DFT results

According to r2SCAN+rVV10, a free-standing 2D crystal of MnPt2Se6 (space group C2/m) (1 layer thick) has an E_form of -0.43 eV atom⁻¹.

According to WC, CaPtSiGe2 (space group I4mm) (remark: doubtful: it includes the strain energy of another functional's geometry) has an E_form of -0.63 eV atom⁻¹.

At the r2SCAN level, Ca2ScBiO6 (space group P21/c) shows an E_form of -2.69 eV atom⁻¹.

At the HSE06 level, CdZn2HgSTe3 (space group Amm2) shows an E_form of -0.54 eV atom⁻¹.

According to LDA, MnAg4Au4Cu2 (space group Cm) (remark: doubtful: it includes the strain energy of another functional's geometry) has an E_form of 0.06 eV atom⁻¹.

At the HSE06 level, CdSn3Te4 (space group Pm-3m) (remark: doubtful: it includes the strain energy of another functional's geometry) shows an E_form of -0.30 eV atom⁻¹.

According to PET-OMat-S (machine-learned potential), Mg2Pb3Se3S2 (space group Imm2) has an E_form of -0.78 eV atom⁻¹.

At the LDA level, ZrTiI5Br (space group Cm) (remark: doubtful: it includes the strain energy of another functional's geometry) shows an E_form of -1.34 eV atom⁻¹.

At the r2SCAN+D3(BJ) level, WMo2ReS8 (space group Cm) shows an E_form of -0.87 eV atom⁻¹.

At the PBEsol level, pyrite IrS2 shows an E_form of -0.44 eV atom⁻¹. Measurements on IrS2 (Pnma) find a formation enthalpy of -138 kJ/mol, or -0.4768 eV/atom.

At the PET-OMat-S (machine-learned potential) level, L21 VNi2Ga shows an E_form of -0.28 eV atom⁻¹.

At the vdW-DF level, YAsSe (space group Pnma) (remark: doubtful: it includes the strain energy of another functional's geometry) shows an E_form of -1.42 eV atom⁻¹.

According to PET-OMat-S (machine-learned potential), TiAgIn (space group C2/m) has an E_form of -0.06 eV atom⁻¹.

At the r2SCAN level, Ta3VMn4Co8 (space group Pm-3m) shows an E_form of -0.28 eV atom⁻¹.

According to rVV10, CdHg2STe2 (space group Cmc21) (remark: doubtful: it includes the strain energy of another functional's geometry) has an E_form of -0.21 eV atom⁻¹.

According to r2SCAN, Ba2ThCu2Se5 (space group C2/m) has an E_form of -1.68 eV atom⁻¹.